Calculated properties

[HISS] Ni3Ga (I4/mmm): mean Fermi velocity = 5.592 10⁵ m/s, shear modulus (Hill average) = 68.45 GPa, Young's modulus (Hill average) = 184.9 GPa, elastic constant C11 = 295.5 GPa, elastic constant C12 = 125.0 GPa, elastic constant C13 = 196.0 GPa